Calculated properties

A nanosheet of monoclinic TeS2 (C2) (2 layers) was studied in TASK, where its E_vac − E_CBM equals 3.3 eV.

Within PBEsol, a (100) slab of CuLi5O4 (about 10 Å thick (on the ordered crystal's own axes), with Na for the outermost Li) is found to have an E_vac − E_CBM of 1.3 eV.

The (11-20) surface of rhombohedral BiKTe2 (R-3m) (9.0 Å film) was studied in TM, where its E_vac − E_CBM equals 3.0 eV.

The (111) surface of cubic ReRb2Br6 (Fm-3m) (12.1 Å film) was studied in HSE06 (remark: not the ground state), where its E_vac − E_CBM equals 3.7 eV.

The (110) surface of monoclinic La3NPSb (P21/m) (11.5 Å film) was studied in PBEsol, where its E_vac − E_CBM equals 3.1 eV.

The (001) surface of monoclinic VCsSe2 (C2/c) (10.6 Å film) was studied in r2SCAN+rVV10, where its E_vac − E_CBM equals 4.0 eV.

Within PBEsol, the (11-20) surface of SrHOCl (P63mc) (8.2 Å film) is found to have an E_vac − E_CBM of 1.6 eV.

Within r2SCAN+D3(BJ)-ATM, the (001) surface of GaNbO4 (P2/c) (4.9 Å film) is found to have an E_vac − E_CBM of 4.3 eV.

The (100) surface of orthorhombic Hg2Cd2MgTe5 (Imm2) (9.2 Å film) was studied in LDA, where its E_vac − E_CBM equals 4.4 eV.

Within PBEsol, the (100) surface of orthorhombic BiLuO3 (Pnma) (6.1 Å film) is found to have an E_vac − E_CBM of 3.0 eV.

The (11-20) surface of trigonal TlPbCsBr6 (P312) (11.3 Å film) was studied in r2SCAN+rVV10, where its E_vac − E_CBM equals 4.9 eV.

The (11-20) surface of rhombohedral Sr2SbBr (R-3m) (11.9 Å film) was studied in HSE12, where its E_vac − E_CBM equals 2.6 eV.

Within HISS+SOC, a nanosheet of trigonal HfAg2Cl6 (P-31m) (3 layers) (remark: doubtful: the cell may not be fully relaxed) is found to have an E_vac − E_CBM of 3.7 eV.

The (010) surface of monoclinic ordered Mg0.5Cd0.5Te (C2/m) (4.2 Å film) was studied in MS-B86bl, where its E_vac − E_CBM equals 3.7 eV.

The (11-20) surface of rhombohedral ordered Ba0.5Sr0.5Te (R-3m) (9.6 Å film) was studied in PBEsol, where its E_vac − E_CBM equals 2.6 eV.

The (001) surface of NaFeGe2O6 (C2/c) (7.9 Å film) was studied in HSE06 (remark: not the ground state), where its E_vac − E_CBM equals 5.9 eV.

The (010) surface of monoclinic ordered Rb0.4Na0.6Br (C2/m) (6.7 Å film) was studied in HSE12s, where its E_vac − E_CBM equals 1.9 eV.

Within LDA, the (11-20) surface of NaGeP (P63mc) (9.0 Å film) is found to have an E_vac − E_CBM of 3.6 eV.

The (010) surface of monoclinic OsK2Cs2O4 (C2/m) (12.8 Å film) was studied in HISS, where its E_vac − E_CBM equals 1.8 eV.

Within PBEsol, the (11-20) surface of hexagonal Sc4C2SSe (P-6m2) (5.2 Å film) is found to have an E_vac − E_CBM of 3.6 eV.

A nanosheet of monoclinic SnTi2ZrSe8 (P2/m) (2 layers) was studied in HSE06+D3(BJ), where its E_vac − E_CBM equals 5.6 eV.

The (010) surface of monoclinic Ba2N2At (C2/c) (8.8 Å film) was studied in HISS, where its E_vac − E_CBM equals 1.4 eV.

Within BLYP, the (0001) surface of hexagonal LaH3O3 (P63/m) (7.6 Å film) is found to have an E_vac − E_CBM of 0.9 eV.

The (100) surface of tetragonal MgRb2Cl2Br2 (I4/mmm) (10.0 Å film) was studied in HSEsol, where its E_vac − E_CBM equals 1.6 eV.

The (010) surface of monoclinic Bi2AgSe3Cl (P21/m) (10.2 Å film) was studied in HSE06, where its E_vac − E_CBM equals 3.9 eV.

Within HSE06@PBE, a nanosheet of monoclinic Sn2HfS6 (C2/m) (2 layers) is found to have an E_vac − E_CBM of 5.3 eV.

Within PBEsol, a neutral Se vacancy (next to 2 Ge and 1 Sn) in a sheet of Ge6SnSe8 (30-atom cell) is found to have an E_vac − E_CBM of 4.5 eV.

Within r2SCAN+D3(BJ), the (010) surface of orthorhombic MoYN3 (Pmc21) (11.8 Å film) is found to have an E_vac − E_CBM of 3.8 eV.

Within r²SCAN, a (11-20) film of RbCrVCl6 (about 9 Å thick, with Br for the outermost Cl) is found to have an E_vac − E_CBM of 5.3 eV.

Within HSE06, the (010) surface of monoclinic BiAuSrSe3 (P21/m) (12.2 Å film) is found to have an E_vac − E_CBM of 4.0 eV.

Within r2SCAN+D3(BJ), the (001) surface of orthorhombic Ag2SeO4 (Fddd) (15.7 Å film) is found to have an E_vac − E_CBM of 5.4 eV.

The (010) surface of monoclinic BiInS2 (C2/m) (7.4 Å film) was studied in LDA, where its E_vac − E_CBM equals 4.7 eV.